| formula | space group | method | formation energy [eV per atom] |
|---|---|---|---|
| BiB3F12 | P63/m, no. 176 | r2SCAN | -2.9 |
| ZnZr6Sc | Amm2, no. 38 | r2SCAN | 0.0 |